First-principles data

We ran DFT-r2SCAN on Mg2PtGa (Fm-3m) and found that its flat-surface solar absorptance is 17 %, its plasmonic figure of merit −ε′/ε″ at 800 nm is 1.50, its power reflection coefficient at 800 nm is 86 %, its light transmittance τ$_{v}$ of a layer of thickness 10 nm under daylight illumination is 28 % and its reflectance contrast between polarisations at 800 nm is 0 points.

We ran DFT-r2SCAN on Sr2ScPd7P3 (I-4m2) and found that its flat-surface solar absorptance is 46 %, its plasmonic figure of merit −ε′/ε″ at 633 nm is 0.11, its power reflection coefficient at 633 nm is 54 %, its light transmittance τ$_{v}$ of a layer of thickness 10 nm under daylight illumination is 32 %, its reflectance contrast between polarisations at 633 nm is 9 points and its ω$_{p}$,mid/ω$_{p}$,max (principal values) is 1.

When Mo2SbS2 (P21/m) is calculated with DFT-r2SCAN, the flat-surface solar absorptance is 59 %, the plasmonic figure of merit −ε′/ε″ at 633 nm is 0.00, the power reflection coefficient at 633 nm is 39 %, the light transmittance τ$_{v}$ of a layer of thickness 10 nm under daylight illumination is 32 %, the reflectance contrast between polarisations at 633 nm is 5 points and the ω$_{p}$,mid/ω$_{p}$,max (principal values) is 0.48.

When CsRe$_{2}$P$_{2}$ (I4/mmm) is calculated with r²SCAN+rVV10, the flat-surface solar absorptance is 58 %, the plasmonic figure of merit −ε′/ε″ at 633 nm is 0.00 and the power reflection coefficient at 633 nm is 38 %.

We ran r²SCAN+rVV10 on Na$_{2}$CaTl (P4mm) and found that its flat-surface solar absorptance is 22 %, its plasmonic figure of merit −ε′/ε″ at 555 nm is 1.55, its power reflection coefficient at 555 nm is 71 %, its light transmittance τ$_{v}$ of a layer of thickness 10 nm under daylight illumination is 56 %, its reflectance contrast between polarisations at 555 nm is 13 points and its ω$_{p}$,mid/ω$_{p}$,max (principal values) is 0.98.

When Li$_{2}$SrHg (Fm$\bar{3}$m) is calculated with DFT-r2SCAN, the flat-surface solar absorptance is 42 %, the plasmonic figure of merit −ε′/ε″ at 300 nm is 0.00, the power reflection coefficient at 300 nm is 31 % and the light transmittance τ$_{v}$ of a layer of thickness 10 nm under daylight illumination is 55 %.

We ran DFT-r2SCAN on BaTl$_{4}$ (C2/m) and found that its flat-surface solar absorptance is 33 %, its plasmonic figure of merit −ε′/ε″ at 555 nm is 0.40, its power reflection coefficient at 555 nm is 65 %, its light transmittance τ$_{v}$ of a layer of thickness 10 nm under daylight illumination is 19 % and its reflectance contrast between polarisations at 555 nm is 6 points.

When Lu$_{2}$NiZn (Fm$\bar{3}$m) is calculated with DFT-r2SCAN, the flat-surface solar absorptance is 39 %, the plasmonic figure of merit −ε′/ε″ at 633 nm is 0.06, the power reflection coefficient at 633 nm is 38 %, the light transmittance τ$_{v}$ of a layer of thickness 10 nm under daylight illumination is 44 %, the reflectance contrast between polarisations at 633 nm is 0 points and the imaginary part of the interband dielectric function averaged over 800–2500 nm is 31.4.

When CaPtSn (F$\bar{4}$3m) is calculated with DFT-r2SCAN, the flat-surface solar absorptance is 40 %, the plasmonic figure of merit −ε′/ε″ at 633 nm is 0.87, the power reflection coefficient at 633 nm is 55 % and the light transmittance τ$_{v}$ of a layer of thickness 10 nm under daylight illumination is 60 %.

We ran DFT-r2SCAN on B2 CaCd (Pm-3m) and found that its flat-surface solar absorptance is 30 %, its plasmonic figure of merit −ε′/ε″ at 555 nm is 0.24, its power reflection coefficient at 555 nm is 51 %, its light transmittance τ$_{v}$ of a layer of thickness 10 nm under daylight illumination is 38 %, its reflectance contrast between polarisations at 555 nm is 0 points and its ω$_{p}$,mid/ω$_{p}$,max (principal values) is 1.

When KAs8 (P-3m1) is calculated with DFT-r2SCAN, the flat-surface solar absorptance is 47 %, the plasmonic figure of merit −ε′/ε″ at 633 nm is 0.00, the power reflection coefficient at 633 nm is 57 %, the light transmittance τ$_{v}$ of a layer of thickness 10 nm under daylight illumination is 26 %, the reflectance contrast between polarisations at 633 nm is 21 points and the imaginary part of the interband dielectric function averaged over 800–2500 nm is 21.8.

When Mg$_{2}$CdIn (I4/mmm) is calculated with DFT-r2SCAN, the flat-surface solar absorptance is 16 %, the plasmonic figure of merit −ε′/ε″ at 250 nm is 4.40, the power reflection coefficient at 250 nm is 85 %, the light transmittance τ$_{v}$ of a layer of thickness 10 nm under daylight illumination is 14 % and the reflectance contrast between polarisations at 250 nm is 1 points.

We ran DFT-r2SCAN on RbBiO$_{3}$ (Pm$\bar{3}$m) and found that its flat-surface solar absorptance is 77 % and its light transmittance τ$_{v}$ of a layer of thickness 200 nm under daylight illumination is 5 %.

We ran r²SCAN+rVV10 on SrHgC4 (P6/mmm) and found that its flat-surface solar absorptance is 51 %, its plasmonic figure of merit −ε′/ε″ at 633 nm is 0.00, its power reflection coefficient at 633 nm is 32 % and its reflectance contrast between polarisations at 633 nm is 23 points.

We ran DFT-r2SCAN on LiRuSn4 (I4/mcm) and found that its flat-surface solar absorptance is 46 %, its plasmonic figure of merit −ε′/ε″ at 250 nm is 0.70, its power reflection coefficient at 250 nm is 61 % and its light transmittance τ$_{v}$ of a layer of thickness 10 nm under daylight illumination is 17 %.

When Ca$_{2}$GaGe$_{3}$ (P6$_{3}$/mmc) is calculated with DFT-r2SCAN, the flat-surface solar absorptance is 54 %, the plasmonic figure of merit −ε′/ε″ at 300 nm is 0.34, the power reflection coefficient at 300 nm is 56 %, the light transmittance τ$_{v}$ of a layer of thickness 10 nm under daylight illumination is 28 % and the reflectance contrast between polarisations at 300 nm is 17 points.

When TiNbSe$_{4}$ (P2/m) is calculated with DFT-r2SCAN, the flat-surface solar absorptance is 60 %, the light transmittance τ$_{v}$ of a layer of thickness 200 nm under daylight illumination is 1 %, the ω$_{p}$,mid/ω$_{p}$,max (principal values) is 0.93, the power reflection coefficient at 555 nm is 28 %, the plasmonic figure of merit −ε′/ε″ at 555 nm is 0.00 and the reflectance contrast between polarisations at 555 nm is 4 points.

When YMgPt$_{2}$ (Fm$\bar{3}$m) is calculated with DFT-r2SCAN, the flat-surface solar absorptance is 24 %, the plasmonic figure of merit −ε′/ε″ at 633 nm is 2.30, the power reflection coefficient at 633 nm is 82 %, the light transmittance τ$_{v}$ of a layer of thickness 10 nm under daylight illumination is 53 %, the reflectance contrast between polarisations at 633 nm is 0 points and the ω$_{p}$,mid/ω$_{p}$,max (principal values) is 1.

We ran DFT-r2SCAN on Ir$_{6}$GeP$_{2}$ (I4/mmm) and found that its flat-surface solar absorptance is 32 %, its plasmonic figure of merit −ε′/ε″ at 800 nm is 2.98, its power reflection coefficient at 800 nm is 87 %, its light transmittance τ$_{v}$ of a layer of thickness 10 nm under daylight illumination is 43 % and its reflectance contrast between polarisations at 800 nm is 1 points.

We ran r²SCAN+rVV10 on MAX-phase Zr$_{2}$InN and found that its flat-surface solar absorptance is 45 %, its plasmonic figure of merit −ε′/ε″ at 633 nm is 0.00 and its power reflection coefficient at 633 nm is 52 %.

When MgAuGa (P-62m) is calculated with DFT-r2SCAN, the flat-surface solar absorptance is 28 %, the plasmonic figure of merit −ε′/ε″ at 555 nm is 0.69, the power reflection coefficient at 555 nm is 66 %, the light transmittance τ$_{v}$ of a layer of thickness 10 nm under daylight illumination is 23 % and the reflectance contrast between polarisations at 555 nm is 16 points.

When Ba2Sb (I4/mmm) is calculated with DFT-r2SCAN, the flat-surface solar absorptance is 68 %, the light transmittance τ$_{v}$ of a layer of thickness 200 nm under daylight illumination is 0.0 % and the ω$_{p}$,mid/ω$_{p}$,max (principal values) is 1.

We ran DFT-r2SCAN on Nb2Se (C2/m) and found that its flat-surface solar absorptance is 43 %, its light transmittance τ$_{v}$ of a layer of thickness 200 nm under daylight illumination is 0.0 %, its power reflection coefficient at 633 nm is 53 %, its plasmonic figure of merit −ε′/ε″ at 633 nm is 0.00 and its reflectance contrast between polarisations at 633 nm is 4 points.

When Ca$_{2}$PtAg (Fm$\bar{3}$m) is calculated with DFT-r2SCAN, the flat-surface solar absorptance is 36 %, the plasmonic figure of merit −ε′/ε″ at 633 nm is 0.92, the power reflection coefficient at 633 nm is 68 %, the light transmittance τ$_{v}$ of a layer of thickness 10 nm under daylight illumination is 44 %, the reflectance contrast between polarisations at 633 nm is 0 points and the ω$_{p}$,mid/ω$_{p}$,max (principal values) is 1.

When Sr$_{2}$Mg$_{3}$In (P6$_{3}$/mmc) is calculated with DFT-r2SCAN, the flat-surface solar absorptance is 33 %, the plasmonic figure of merit −ε′/ε″ at 300 nm is 0.91, the power reflection coefficient at 300 nm is 55 % and the light transmittance τ$_{v}$ of a layer of thickness 10 nm under daylight illumination is 30 %.

When BaMgHg$_{2}$ (P4/mmm) is calculated with r²SCAN+rVV10, the flat-surface solar absorptance is 28 %, the plasmonic figure of merit −ε′/ε″ at 633 nm is 1.36, the power reflection coefficient at 633 nm is 78 %, the light transmittance τ$_{v}$ of a layer of thickness 10 nm under daylight illumination is 41 % and the reflectance contrast between polarisations at 633 nm is 5 points.

When BaSn$_{4}$P$_{5}$ (R$\bar{3}$m) is calculated with DFT-r2SCAN, the flat-surface solar absorptance is 44 %, the plasmonic figure of merit −ε′/ε″ at 800 nm is 0.17, the power reflection coefficient at 800 nm is 59 %, the light transmittance τ$_{v}$ of a layer of thickness 10 nm under daylight illumination is 21 % and the reflectance contrast between polarisations at 800 nm is 1 points.

When Ca$_{5}$Ga$_{3}$ (I4/mcm) is calculated with DFT-r2SCAN, the flat-surface solar absorptance is 43 %, the plasmonic figure of merit −ε′/ε″ at 633 nm is 0.14, the power reflection coefficient at 633 nm is 54 %, the light transmittance τ$_{v}$ of a layer of thickness 10 nm under daylight illumination is 29 %, the reflectance contrast between polarisations at 633 nm is 0 points and the ω$_{p}$,mid/ω$_{p}$,max (principal values) is 0.85.

We ran DFT-r2SCAN on Hf2Al3 (Fdd2) and found that its flat-surface solar absorptance is 46 %, its plasmonic figure of merit −ε′/ε″ at 800 nm is 0.00, its power reflection coefficient at 800 nm is 54 % and its light transmittance τ$_{v}$ of a layer of thickness 10 nm under daylight illumination is 22 %.

When LiInSb (F-43m) is calculated with DFT-r2SCAN, the flat-surface solar absorptance is 32 %, the plasmonic figure of merit −ε′/ε″ at 300 nm is 1.44, the power reflection coefficient at 300 nm is 66 % and the light transmittance τ$_{v}$ of a layer of thickness 10 nm under daylight illumination is 17 %.

We ran r²SCAN+rVV10 on ThSbTe (P4/nmm) and found that its flat-surface solar absorptance is 55 %, its plasmonic figure of merit −ε′/ε″ at 633 nm is 0.00 and its power reflection coefficient at 633 nm is 30 %.

We ran r²SCAN+rVV10 on Mg2ZnTe (Fm-3m) and found that its flat-surface solar absorptance is 25 %, its plasmonic figure of merit −ε′/ε″ at 633 nm is 0.96, its power reflection coefficient at 633 nm is 77 %, its light transmittance τ$_{v}$ of a layer of thickness 10 nm under daylight illumination is 18 % and its reflectance contrast between polarisations at 633 nm is 0 points.